Computed values

r2SCAN+rVV10 gives polar orthorhombic (Pca21) Hf0.5Zr0.5O2 with Sr on 3.12% of the cation sites and compensating vacancies on 1.56% of the O sites ((001) film at -1% biaxial strain, one quasi-random Zr16Hf15SrO63 cell) a crystallographic density of 8.151 g/cm3 and an effective polar phonon frequency of 313 cm⁻¹.
a collision-limit estimate on ωB97M(2)//PBE0-D3(BJ) gives the gas-phase reaction MoEt4 → MoEt3 + Et (remark: not checked against measurements) an upper limit of log10 k∞ (k∞ in s⁻¹) at 200 °C of -7.2, an upper limit of log10 k∞ (k∞ in s⁻¹) at 300 °C of -2.4 and an upper limit of log10 k∞ (k∞ in s⁻¹) at 400 °C of 1.0.
HSE06 gives an Al-for-Hf substitution in tetragonal HfO2 (remark: not checked against measurements) a highest thermodynamically stable charge state of 1 e and a minimum stable charge q_min of -1 e.
ωB97X-D3(BJ) gives the vapor-phase ligand metathesis of Rh(CH2CHCH2)3 with AlH(CH3)2 giving RhH(CH2CHCH2)2 and Al(CH2CHCH2)(CH3)2 a length of the first reactant's rhodium–carbon bond undergoing reaction of 2.13 Å, a MBO of the reacting Rh–C bond in reactant 1 of 1.77, a Hirshfeld stockholder charge of the first reactant's rhodium atom of 0.39 e, a separation between the Al and H atoms of the second reactant's reacting bond of 1.59 Å, a MBO(Al–H) for the reacting bond in the second reactant of 0.94 and a Hirshfeld charge on Al in the second reactant of 0.55 e.
optB88-vdW//rev-vdW-DF2 gives Pd2Si(0001) (P-62m) (outer planes as cut: Pd3Si/Pd3Si2/Pd3Si/Pd3Si2 at depths of 0.0/1.7/3.5/5.2 Å) (remark: not checked against measurements) a WF of 4.88 eV. Measurements on Pd2Si (P-62m) find a work function of 5.1 eV (approximate mid-value of reported values).
r2SCAN gives a N vacancy defect in GaN (lowest-energy structure taken separately for each charge) (remark: one charge would lose its carrier to a band; not checked against measurements) a (0/+1) CTL above the VBM of 2.47 eV, a pressure coefficient of ε(+1/0) − EV of -5 meV/GPa and a pressure coefficient of EC − ε(+1/0) of 41 meV/GPa.
scalar-relativistic r2SCAN predicts that a neutral V atom interacting with a neutral Ga atom in vacuum (zero of energy at infinitely separated atoms, lowest electronic state obtained) (remark: not checked against measurements; r2SCAN's free V atom has a configuration that isn't the lowest in CCSD(T)) has an E_int at R = 1.5 Å of 10.39 eV, an E_int at R = 1.6 Å of 6.615 eV, an E_int at R = 1.8 Å of 1.772 eV, an E_int at R = 2 Å of -0.492 eV and an E_int at R = 2.2 Å of -1.437 eV.
LDA gives wurtzite AlN containing 33.3 at.% scandium relative to total cations ((0001) film, εxx = εyy = +3%, single SQS cell (Al32Sc16N48)) (remark: not checked against measurements) a cell length a of 3.343 Å and a lattice parameter c of 4.645 Å.